{"formula": "amorphous Si4O5N2", "case": "reaction Si-O + NH3 → Si-NH2 + H-O of one molecule with one Si-O bond, at one 1.65 Å bond picked for a low transition state, with the attacked Si bonded to 2 O and 2 N, and the leaving O to 2 Si at an angle of 91° to the bond, before the molecule comes", "xc": "r2SCAN+rVV10", "remark": "a learned potential made the glass", "Bader charge of the attacked Si [e]": 3.13, "Bader charge of the leaving O [e]": -1.62}
{"formula": "amorphous hydrogenated silicon nitride (SiN:H) with 20 atomic percent hydrogen (simulation cell Si44N62H26)", "case": "reaction Si-H + H2O → Si-OH + H2 of one molecule with one Si-H bond, at one 1.48 Å bond picked as typical, with the attacked Si bonded to H at 1.48, N at 1.74, N at 1.75 and N at 1.78 Å, and the leaving H to 1 Si, in the product", "xc": "r2SCAN+rVV10", "remark": "the glass is a bond-switching model", "Bader charge of the attacked Si [e]": 3.12, "Bader charge of the molecule's O [e]": -1.47}
{"formula": "OSG network (SiCOH) of composition Si30C10O55H30 with a third as many CH3 groups as silicon atoms", "case": "reaction Si-CH3 + H2 → Si-H + CH4 of one molecule with one Si-CH3 bond, at one 1.83 Å bond picked for a low product, with the attacked Si bonded to 3 O and 1 C, and the leaving C to 3 H and 1 Si at angles of 110°, 111° and 112° to the bond, with the molecule beside it, before it reacts", "xc": "r2SCAN+rVV10", "remark": "the glass is a bond-switching model", "Bader charge of the attacked Si [e]": 3.15, "Bader charge of the leaving C [e]": -0.80, "Bader charge of the molecule's attacking H [e]": 0.01, "Bader charge of the transferred H [e]": -0.01}
{"formula": "amorphous Si-O-C network in which 9% of the atoms are C and none are H (model stoichiometry Si42C10O64)", "case": "reaction Si-C + H2 → Si-H + H-C of one molecule with one Si-C bond, at one 1.89 Å bond picked as typical, with the attacked Si bonded to 2 O and 2 C, and the leaving C to 4 Si at angles of 84°, 103° and 112° to the bond, before the molecule comes", "xc": "r2SCAN+rVV10", "remark": "the glass is a bond-switching model", "Bader charge of the attacked Si [e]": 3.01, "Bader charge of the leaving C [e]": -2.68}
{"formula": "organosilicate glass (SiCOH) with 25% of its bridges as Si-CH2-Si (Si32C16O48H32 model)", "case": "reaction Si-O + HCl → Si-Cl + H-O of one molecule with one Si-O bond, reactant complex, for one Si–O bond (1.63 Å, Si–O–Si angle 130°) chosen for a low-lying TS, with 3 O and 1 C around the attacked Si and 2 Si around the leaving O", "xc": "r2SCAN+rVV10", "remark": "the glass is a bond-switching model", "Bader charge of the attacked Si [e]": 3.15, "Bader charge of the leaving O [e]": -1.63, "Bader charge of the molecule's Cl [e]": -0.40, "Bader charge of the transferred H [e]": 0.38}
{"formula": "porous organosilicate glass (SiCOH) with two methyl groups to three Si (modelled as Si27C18O45H54)", "case": "reaction Si-CH3 + HF → Si-F + CH4 of one molecule with one Si-CH3 bond, at one 1.84 Å bond picked for a low product, with the attacked Si bonded to 3 O and 1 C, and the leaving C to 3 H and 1 Si at angles of 109°, 111° and 113° to the bond, in the product", "xc": "r2SCAN+rVV10", "remark": "the glass is a bond-switching model", "Bader charge of the attacked Si [e]": 3.27, "Bader charge of the molecule's F [e]": -0.86}
{"formula": "SiO2 in non-crystalline form", "case": "reaction Si-O + HCl → Si-Cl + H-O of one molecule with one Si-O bond, before gas exposure, at one 1.63 Å bond chosen for a low TS, where the attacked Si is 4-fold coordinated by O and the leaving O is 2-fold coordinated by Si with a bond angle of 122°", "xc": "r2SCAN+rVV10", "remark": "a learned potential made the glass", "Bader charge of the attacked Si [e]": 3.25, "Bader charge of the leaving O [e]": -1.62}
{"formula": "carbon-doped oxide (SiCOH) with one CH3 per Si (amorphous Si22C22O33H66 model)", "case": "reaction Si-O + H2O → Si-OH + H-O of one molecule with one Si-O bond, at one 1.65 Å bond picked for a low transition state and for a low product, with the attacked Si bonded to 3 O and 1 C, and the leaving O to 2 Si at an angle of 128° to the bond, at the transition state", "xc": "r2SCAN+rVV10", "remark": "the glass is a bond-switching model", "Bader charge of the attacked Si [e]": 3.14, "Bader charge of the leaving O [e]": -1.55, "Bader charge of the molecule's O [e]": -1.43, "Bader charge of the transferred H [e]": 0.66}
{"formula": "hydrogenated amorphous silicon carbonitride (SiCN:H) with 39% H (modelled as Si36N22C28H54)", "case": "reaction Si-C + HCl → Si-Cl + H-C of one molecule with one Si-C bond, at one 1.92 Å bond picked for a low transition state, with the attacked Si bonded to 2 N and 2 C, and the leaving C to 1 H and 3 Si at angles of 93°, 102° and 146° to the bond, before the molecule comes", "xc": "r2SCAN+rVV10", "remark": "the glass is a bond-switching model", "Bader charge of the attacked Si [e]": 2.87, "Bader charge of the leaving C [e]": -2.11}
{"formula": "HfSiO4 in non-crystalline form", "case": "reaction Si-O + H2 → Si-H + H-O of one molecule with one Si-O bond, before reaction, molecule next to a 1.62 Å scissile bond chosen as representative, where the attacked silicon has 4 O ligands and the leaving oxygen binds 2 Si at 133° to the bond", "xc": "r2SCAN+rVV10", "remark": "a learned potential made the glass", "Bader charge of the attacked Si [e]": 3.25, "Bader charge of the leaving O [e]": -1.63, "Bader charge of the molecule's attacking H [e]": 0.00, "Bader charge of the transferred H [e]": 0.00}
{"formula": "amorphous SiBCN with 8% H (modelled as Si28B24N54C8H10)", "case": "reaction Si-C + HBr → Si-Br + H-C of one molecule with one Si-C bond, at one 1.96 Å bond picked as typical, with the attacked Si bonded to 3 N and 1 C, and the leaving C to 1 B and 3 Si at angles of 80°, 108° and 134° to the bond, in the product", "xc": "r2SCAN+rVV10", "remark": "the glass is a bond-switching model; other bonds change too; the molecule splits at another bond first", "Bader charge of the attacked Si [e]": 2.98, "Bader charge of the leaving C [e]": -2.04, "Bader charge of the molecule's Br [e]": -0.68, "Bader charge of the transferred H [e]": -0.01}
{"formula": "fluorosilicate glass (SiOF) with 7 atomic percent fluorine (model composition Si36F8O68)", "case": "reaction Si-F + H2 → Si-H + HF of one molecule with one Si-F bond, at one 1.59 Å bond picked as typical, with the attacked Si bonded to 1 F and 3 O, and the leaving F to 1 Si, at the transition state", "xc": "r2SCAN+rVV10", "remark": "the glass is a bond-switching model", "Bader charge of the attacked Si [e]": 3.21, "Bader charge of the leaving F [e]": -0.77, "Bader charge of the molecule's attacking H [e]": -0.48, "Bader charge of the transferred H [e]": 0.46}
{"formula": "amorphous SiC:H with a hydrogen content of 42 at.% (simulation cell Si40C44H60)", "case": "reaction Si-H + H2O → Si-OH + H2 of one molecule with one Si-H bond, at one 1.48 Å bond picked as typical, with the attacked Si bonded to H at 1.48, C at 1.85, C at 1.87 and C at 1.89 Å, and the leaving H to 1 Si, before the molecule comes", "xc": "r2SCAN+rVV10", "remark": "the glass is a bond-switching model", "Bader charge of the attacked Si [e]": 2.75, "Bader charge of the leaving H [e]": -0.66}
{"formula": "hydrogenated amorphous silicon carbonitride (SiCN:H) with 21% H (modelled as Si46N32C26H28)", "case": "reaction Si-C + H2O → Si-OH + H-C of one molecule with one Si-C bond, at one 1.92 Å bond picked as typical, with the attacked Si bonded to 1 H, 1 N and 2 C, and the leaving C to 4 Si at angles of 97°, 111° and 119° to the bond, with the molecule beside it, before it reacts", "xc": "r2SCAN+rVV10", "remark": "the glass is a bond-switching model", "Bader charge of the attacked Si [e]": 2.89, "Bader charge of the leaving C [e]": -2.65, "Bader charge of the molecule's O [e]": -1.40, "Bader charge of the transferred H [e]": 0.65}
{"formula": "Si-rich a-SiN:H with 13 at.% H (Si52N56H16 model)", "case": "reaction Si-Si + HF → Si-F + H-Si of one molecule with one Si-Si bond, at one 2.34 Å bond picked as typical, with the attacked Si bonded to 3 N and 1 Si, and the leaving Si to 3 N and 1 Si at angles of 94°, 101° and 129° to the bond, in the product", "xc": "r2SCAN+rVV10", "remark": "the glass is a bond-switching model; other bonds change too", "Bader charge of the attacked Si [e]": 3.09, "Bader charge of the leaving Si [e]": 3.02, "Bader charge of the molecule's F [e]": -0.92, "Bader charge of the transferred H [e]": -0.73}
{"formula": "PSG with a cation fraction P/(P + Si) of 1/9 (model Si32P4O74)", "case": "reaction Si-O + H2O → Si-OH + H-O of one molecule with one Si-O bond, unreacted molecule beside one Si–O bond (1.62 Å, chosen for a low saddle-point energy), Si under attack 4-fold coordinated by O, leaving O 2-fold by Si at 132° to the bond", "xc": "r2SCAN+rVV10", "remark": "the glass is a bond-switching model", "Bader charge of the attacked Si [e]": 3.27, "Bader charge of the leaving O [e]": -1.63, "Bader charge of the molecule's O [e]": -1.36, "Bader charge of the transferred H [e]": 0.67}
{"formula": "Al2SiO5 in non-crystalline form", "case": "reaction Si-O + NH3 → Si-NH2 + H-O of one molecule with one Si-O bond, at one 1.57 Å bond picked for a low transition state, with the attacked Si bonded to 4 O, and the leaving O to 1 Si and 1 Al at an angle of 147° to the bond, with the molecule beside it, before it reacts", "xc": "r2SCAN+rVV10", "remark": "a learned potential made the glass; other bonds change too", "Bader charge of the attacked Si [e]": 3.24, "Bader charge of the leaving O [e]": -1.62, "Bader charge of the molecule's N [e]": -1.37, "Bader charge of the transferred H [e]": 0.49}
{"formula": "amorphous Si40O40N18C10H14 cell representing SiOCN with 11 at.% H", "case": "reaction Si-C + H2 → Si-H + H-C of one molecule with one Si-C bond, at one 1.98 Å bond picked for a low transition state, with the attacked Si bonded to 2 O, 1 N and 1 C, and the leaving C to 2 H and 2 Si at angles of 97°, 109° and 140° to the bond, with the molecule beside it, before it reacts", "xc": "r2SCAN+rVV10", "remark": "the glass is a bond-switching model", "Bader charge of the attacked Si [e]": 3.04, "Bader charge of the leaving C [e]": -1.33, "Bader charge of the molecule's attacking H [e]": 0.03, "Bader charge of the transferred H [e]": -0.02}
{"formula": "Si2N2O in non-crystalline form", "case": "reaction Si-O + HF → Si-F + H-O of one molecule with one Si-O bond, one typical bond, r = 1.64 Å, θ(Si–O–Si) = 114°, attacked Si with CN_O = 1 and CN_N = 3, leaving O with CN_Si = 2, result for the product", "xc": "r2SCAN+rVV10", "remark": "a learned potential made the glass; the attacked bond doesn't fully break", "Bader charge of the attacked Si [e]": 3.17, "Bader charge of the leaving O [e]": -1.58, "Bader charge of the molecule's F [e]": -0.86, "Bader charge of the transferred H [e]": 0.68}
{"formula": "amorphous SiO2 with one OH group to six Si (modelled as Si36O75H6)", "case": "reaction Si-OH + NH3 → Si-NH2 + H2O of one molecule with one Si-OH bond, at one 1.61 Å bond picked as typical, with the attacked Si bonded to 4 O, and the leaving O to 1 H and 1 Si at an angle of 123° to the bond, at the transition state", "xc": "r2SCAN+rVV10", "remark": "the glass is a bond-switching model", "Bader charge of the attacked Si [e]": 3.24, "Bader charge of the leaving O [e]": -1.32, "Bader charge of the molecule's N [e]": -1.56, "Bader charge of the transferred H [e]": 0.57}